With r²SCAN, we obtain for Na2BaWO5 (space group Ama2) a modulus of rigidity (G) of 18.8 GPa and an E-modulus of 51 GPa. Calculations on aluminum molybdenum oxide (Al3MoO6) (space group R3) with r²SCAN+U yield a modulus of rigidity (G) of 123 GPa and an E-modulus of 314 GPa.